Calculated properties

O vacancy with added H near the Al2O3/In-terminated InAs(001) interface, 0.4 Å into the amorphous Al2O3 from interface 1, the upper cation-terminated (001) face of InAs against Al2O3 by hybrid DFT (HSE06) (remark: one site in one model; one charge is only metastable; this method missed its lab check) => defect transition level (0/-1) above E_V of InAs 1.04 eV
H interstitial adjacent to the In-terminated InAs(001)/HfO2 interface, 6.2 Å into the InAs from interface 1, the upper cation-terminated (001) face of InAs against HfO2, bonded to 1 As at charge +1, bonded to 1 In at charge -1 by HISS (remark: one site in one model; one charge is only metastable; the same calculation in HSE06 missed its lab check) => defect transition level (+1/0) above E_V of InAs 1.41 eV